{"formula": "Fm-3m PbS(100) on Pmn21 Cu2HgSiSe4(010)", "xc": "r2SCAN+rVV10 with HSE06 band edges", "VBO (film relative to the substrate) [eV]": 1.15}
{"formula": "P-421m AgYTe2(100) on P2/c GdTaO4(11-1)", "xc": "r2SCAN+rVV10 with HSE06 band edges", "remark": "4f levels left out", "VBO (film relative to the substrate) [eV]": 3.12, "CBO (film relative to the substrate) [eV]": -1.05}
{"formula": "Pm-3m SrTiO3(100)/P6_3/mmc WS2(0001)", "xc": "r2SCAN+rVV10 with HSE06 band edges", "VBO (film relative to the substrate) [eV]": -1.45, "CBO (film relative to the substrate) [eV]": 0.38}
{"formula": "I41/a HfGeO4(001) on Pca21 HfO2(100)", "xc": "r2SCAN+rVV10 with HSE06 band edges", "VBO (film relative to the substrate) [eV]": -0.50, "CBO (film relative to the substrate) [eV]": -0.29}
{"formula": "I-42d ZnSnSb2(100)/F-43m ZnTe(100), coincidence cell 2", "xc": "hybrid DFT (HSE06)", "remark": "not checked against measurements", "VBO (film relative to the substrate) [eV]": 0.51, "CBO (film relative to the substrate) [eV]": -1.17}
{"formula": "I-42d MgGeP2(001)/F-43m CuBr(100)", "xc": "r2SCAN+rVV10", "remark": "not checked against measurements", "VBO (film relative to the substrate) [eV]": -1.22, "CBO (film relative to the substrate) [eV]": -0.41}
{"formula": "P-1 HfZrO4(001) [baddeleyite (001)]/R-3m BaTiF6(10-10)", "xc": "r2SCAN+rVV10 with HSE06 band edges", "VBO (film relative to the substrate) [eV]": 2.44, "CBO (film relative to the substrate) [eV]": 1.17}
{"formula": "Fm-3m CsH(100)/R-3m CuInO2(01-12)", "xc": "r2SCAN+rVV10 with HSE06 band edges", "VBO (film relative to the substrate) [eV]": -0.33, "CBO (film relative to the substrate) [eV]": 1.20}
{"formula": "I4_1/a BaWO4(001)/F-43m SiGe(110)", "xc": "r2SCAN+rVV10 with HSE06 band edges", "VBO (film relative to the substrate) [eV]": -4.82, "CBO (film relative to the substrate) [eV]": 0.39}
{"formula": "Fm-3m CaF2(110) on P-3m1 SrMg2Sb2(10-11)", "xc": "r2SCAN+rVV10 with HSE06 band edges", "VBO (film relative to the substrate) [eV]": -6.71, "CBO (film relative to the substrate) [eV]": 1.49}
{"formula": "P6_3mc AlN(10-10)/R-3m CuInO2(01-12)", "xc": "r2SCAN+rVV10 with HSE06 band edges", "VBO (film relative to the substrate) [eV]": -0.78, "CBO (film relative to the substrate) [eV]": 3.18}
{"formula": "Pnma GeSe(001) on Fdd2 Ag2O3(010)", "xc": "r2SCAN+rVV10 with HSE06 band edges", "VBO (film relative to the substrate) [eV]": 1.30, "CBO (film relative to the substrate) [eV]": 0.93}
{"formula": "Pmn2_1 Ag3AsS4(010)/Pmn2_1 Cu2HgSiSe4(010)", "xc": "r2SCAN+rVV10 with HSE06 band edges", "VBO (film relative to the substrate) [eV]": -0.47, "CBO (film relative to the substrate) [eV]": 0.07}
{"formula": "P-4m2 InGaSb2(100) [zincblende (110)]/P-4m2 HgCdTe2(112) [zincblende (110)], coincidence cell 4", "xc": "r2SCAN+rVV10", "remark": "not checked against measurements", "VBO (film relative to the substrate) [eV]": 0.35, "CBO (film relative to the substrate) [eV]": 0.15}
{"formula": "P4_2/nmc HfO2(100)/P6_3mc GaN(11-20)", "xc": "r2SCAN+rVV10 with HSE06 band edges", "VBO (film relative to the substrate) [eV]": -1.89, "CBO (film relative to the substrate) [eV]": 1.22, "measured": "the interface of GaN with HfO2: valence band offset 0.3 eV (in size); the interface of HfO2 with GaN: conduction band offset 0.5 eV (in size)"}
{"formula": "Cmcm BaPdS2(010) on P4/nmm LaSF(001)", "xc": "r2SCAN+rVV10 with HSE06 band edges", "VBO (film relative to the substrate) [eV]": 1.67, "CBO (film relative to the substrate) [eV]": 0.52}
{"formula": "P-4m2 InGaAs2(112) [zincblende (110)]/Fd-3m Ge(110), coincidence cell 3", "xc": "r2SCAN+rVV10", "remark": "not checked against measurements", "VBO (film relative to the substrate) [eV]": -0.40, "CBO (film relative to the substrate) [eV]": -0.53}
{"formula": "I-42d ZnSiAs2(110)/F-43m CuCl(110)", "xc": "r2SCAN+rVV10 with dielectric-dependent hybrid r2SCAN band edges", "remark": "this method missed its lab check", "VBO (film relative to the substrate) [eV]": 1.04, "CBO (film relative to the substrate) [eV]": -0.23}
{"formula": "I-42d AgGaSe2(103)/I-42d AgInSe2(103)", "xc": "hybrid DFT (HSE06)", "remark": "not checked against measurements", "VBO (film relative to the substrate) [eV]": -0.01, "CBO (film relative to the substrate) [eV]": 0.50}
{"formula": "P-4m2 AlInP2(100) [zincblende (110)]/P-4m2 Si3Ge(112) [diamond structure (110)], coincidence cell 2", "xc": "r2SCAN+rVV10", "remark": "not checked against measurements", "VBO (film relative to the substrate) [eV]": -0.79, "CBO (film relative to the substrate) [eV]": 0.56}
{"formula": "P-3m1 ZrSe2(0001)/F-43m AlP(111)A", "xc": "r2SCAN+rVV10 with HSE06 band edges", "VBO (film relative to the substrate) [eV]": -0.21, "CBO (film relative to the substrate) [eV]": -1.63}
{"formula": "F-43m CuBr(110)/P-4m2 Ga2AsP(100) [zincblende (110)]", "xc": "hybrid DFT (HSE06)", "remark": "not checked against measurements", "VBO (film relative to the substrate) [eV]": -0.31, "CBO (film relative to the substrate) [eV]": 0.10}
{"formula": "Imma MgB7(010)/Pnma BaH2(100)", "xc": "r2SCAN+rVV10 with HSE06 band edges", "VBO (film relative to the substrate) [eV]": 1.52}
{"formula": "I-42m Ag2BaGeS4(110)/P3_121 Te(10-10)", "xc": "r2SCAN+rVV10 with HSE06 band edges", "VBO (film relative to the substrate) [eV]": 0.06, "CBO (film relative to the substrate) [eV]": 1.27}
{"formula": "C2/c SrAl4O7(100)/P-31m SrSb2O6(11-20)", "xc": "r2SCAN+rVV10 with HSE06 band edges", "VBO (film relative to the substrate) [eV]": 1.11, "CBO (film relative to the substrate) [eV]": 1.84}
{"formula": "C2/c Lu2SiO5(11-1)/Pnma Sr2Si(010)", "xc": "r2SCAN+rVV10 with HSE06 band edges", "VBO (film relative to the substrate) [eV]": -5.05, "CBO (film relative to the substrate) [eV]": 0.68}
{"formula": "Pm-3m SrTiO3(110)/Ia-3 La2O3(110)", "xc": "r2SCAN+rVV10 with HSE06 band edges", "VBO (film relative to the substrate) [eV]": -0.24, "CBO (film relative to the substrate) [eV]": -1.81}
{"formula": "F-43m BeTe(110)/P-4m2 Ga2AsP(112) [zincblende (110)], coincidence cell 2", "xc": "r2SCAN+rVV10", "remark": "not checked against measurements", "VBO (film relative to the substrate) [eV]": 0.05, "CBO (film relative to the substrate) [eV]": 0.69}
{"formula": "I-42d ZnSnSb2(110)/F-43m GaSb(110)", "xc": "hybrid DFT (HSE06)", "remark": "not checked against measurements", "VBO (film relative to the substrate) [eV]": 0.07, "CBO (film relative to the substrate) [eV]": -0.22}
{"formula": "P-4m2 AlInP2(100) [zincblende (110)]/Pnma Sr3SiO(100)", "xc": "r2SCAN+rVV10 with HSE06 band edges", "VBO (film relative to the substrate) [eV]": -0.79, "CBO (film relative to the substrate) [eV]": 0.72}
{"formula": "R-3m Ba2NF(01-12)/P6_3mc BeO(10-10)", "xc": "r2SCAN+rVV10 with HSE06 band edges", "VBO (film relative to the substrate) [eV]": 6.42, "CBO (film relative to the substrate) [eV]": -1.33}
{"formula": "Fm-3m MgSe(100)/R-3m KLaS2(10-14)", "xc": "r2SCAN+rVV10 with HSE06 band edges", "VBO (film relative to the substrate) [eV]": 0.92, "CBO (film relative to the substrate) [eV]": 0.01}